DFT results

crystal, symmetry, theory, remark, E_form [eV/atom]
monoclinic SiGeO₄, P2₁, GAM, doubtful: it includes the strain energy of another functional's geometry, -2.09
tetragonal IrMo₄Al₅, P4/mmm, HSE06, -, -0.24
InGa3S4, R3m, rev-vdW-DF2, -, -0.68
rhombohedral Pt₃PdS₈, R-3m, LDA, doubtful: it includes the strain energy of another functional's geometry, -0.61
trigonal ZrCr₃Al₂C₂, P3m1, LDA, -, -0.26
Hf2TiNiSi4, Pmm2, PBEsol, -, -0.52
tetragonal Ca₂PbO₄, I4/mmm, RPA@r2SCAN, -, -2.09
SnGe2Te3, P21/m, rev-vdW-DF2, -, -0.11
trigonal Fe₆O, P-31m, LDA, doubtful: it includes the strain energy of another functional's geometry, -0.10
tetragonal Sr₂HfPt₄Ga₃, P-4m2, r2SCAN, -, -0.95
cubic SbAuF₆, Fm-3m, r2SCAN, -, -1.96
rhombohedral PtAgF₆, R-3, PBEsol, -, -1.26
tetragonal PtCu₅, P4/mmm, PBEsol, -, -0.04
trigonal AuScSe₂, P3m1, PBEsol, -, -0.92
tetragonal Y₃PtAg₂, P4/mmm, PBEsol, -, -0.62
tetragonal ScRuAl₅, P4/mmm, PET-OMat-S (machine-learned potential), -, -0.52